orthorhombic Ag4Cl2IBr (#39) / GFN1-xTB (tight binding) / m_e* 0.70 m_0
orthorhombic MgCd5Te6 (#21) / GLLB-SC / m_e* 0.11 m_0
monoclinic C8H2I4O4 (#12) / vdW-DF-cx (remark: doubtful) / m_e* 0.97 m_0
hexagonal boron phosphide (#194), biaxially strained by -0.75% in the (0001) plane / r2SCAN+rVV10 / m_e* 0.42 m_0; vs measured: unstrained BP (zincblende, F-43m): electron mass = 0.67 m_e (300 K)